WCd6 [Fm-3m]
functional: DFT-LDA
calculated band gap E$_{g}$: 0.00 eV

Ga8Si3GeO4 [C2]
functional: r2SCAN meta-GGA
volume: 16.7 Å³/atom